Calculations on hexagonal Sc1 Si6 Th3 in P6/mmm, hexagonal with r2SCAN meta-GGA yield a calculated band gap of 0.00 eV. With r2SCAN meta-GGA, we obtain for beta-ditantalum hydride a calculated band gap of 0.00 eV. With GGA-PBEsol, we obtain for RbZr3C2O2 in P63/mmc (wavelength: 633, thickness: 10) a lowest plasma energy ħω_p over all polarisations of 0.08 eV, an optical transmission window width above the lowest-energy plasmon of 0.10 eV, an optical reflectance for 633 nm light of 37 %, a quasi-static Q$_{LSPR}$ (−ε$_{1}$/ε$_{2}$) at 633 nm of 0.00, a CIELAB lightness of 57 and an a* value of 14. With r2SCAN meta-GGA, we obtain for monoclinic Bi2 Ni1 in C2/m, monoclinic a root mean square Fermi velocity of 5.65 10⁵ m/s and an ω$_{p}$,mid/ω$_{p}$,min of 1.2. Calculations on tetragonal Be1 O4 Si1 Sr1 in I-4, tetragonal with a fit to the RPA's screening (on r2SCAN's bands) yield a range-separation parameter of 1.43 Å⁻¹. Calculations on monoclinic Br6 Cd2 Hg1 in C2/m, monoclinic with r2SCAN+rVV10 with independent particles and HSE06's gap, where absorption reaches 1 per μm (remark: by direct transitions alone, 0.46 eV above the indirect gap) yield an absorption onset (α = 1 μm⁻¹) of 3.61 eV. With r2SCAN, from the optical spectrum, we obtain for cubic Mg2 P1 Pd1 in Fm-3m, cubic a free-carrier plasma frequency ω$_{p}$ of 6.88 eV. Calculations on orthorhombic Al2 N4 Ra3 in Pnna, orthorhombic with GGA-PBEsol yield a formation energy per atom of -0.86 eV atom⁻¹. With r2SCAN+rVV10, we obtain for hexagonal Li1 Na1 S1 in P6$_{3}$/mmc, hexagonal a lowest zone-centre optical mode frequency of 87 cm^-1, a highest zone-centre vibrational frequency including the LO shift of 517 cm^-1 and a mean wavenumber of the polar vibrational modes of 95 cm^-1. With GGA-PBE, we obtain for hexagonal Au1 Ge1 Sr1 in P-6m2, hexagonal a mass per unit volume of 7.77 g cm⁻³, a decomposition energy (negative if stable) of -24 meV/atom, a cohesive energy of 3.48 eV atom⁻¹ and a DOS at the Fermi level of 0.42 per eV per atom. Calculations on CaRhBN in P4/nmm with GGA-PBEsol yield a logarithmically averaged phonon energy ħω_log of 19.6 meV, a λ$_{L}$ (clean limit) of 50 nm, a coherence length ξ of the defect-free superconductor of 754 nm, a superconducting gap variation over the Fermi surface of 102 % and a twice the first moment of the Eliashberg function α²F(ω) of 399 meV². With r2SCAN meta-GGA, we obtain for In2(BF4)F in C2/m an atomic volume of 16.5 A^3/atom.